First-principles data

HSE06 on r2SCAN geometries gives an O atom (bonded to 3 In at 2.07 to 2.18 Å) in InGaZnO4 (amorphous) (sample 2, generated by quenching, no defect introduced) (remark: such values missed their lab check; a learned potential made the glass) a ¹⁷O C_Q of 6.52 MHz.